Computed values

hybrid DFT (HSE06) gives substitutional cobalt on the gallium site in gallium nitride (charge -1, spin 3/2, about C3v symmetry, nucleus: Ga with 4 N at 1.95 to 1.97 Å, 5.17 Å from the atom with the most spin) (remark: the isotropic part lacks core polarization) a gallium-69 contact hyperfine constant of -0.89 MHz and a dipolar hyperfine coupling T(⁶⁹Ga) (A∥ = A_iso + 2T) of 0.14 MHz.